Simulation summary

Within DFT (r2SCAN), Sr2ZrTiO6 in #87 is found to have a crystallographic density Dx of 5.260 g/cm³, a mean nearest-neighbour distance of 2.111 Å, a cell length a of 5.651 Å, a cell length c of 8.113 Å, an average distance from Ti to its 6 nearest neighbors of 1.968 Å and an average distance from Zr to its 6 nearest neighbors of 2.085 Å. SnGeO4 in I41md was studied in hybrid DFT (HSE06), where its calculated lowest direct bandgap equals 2.526 eV.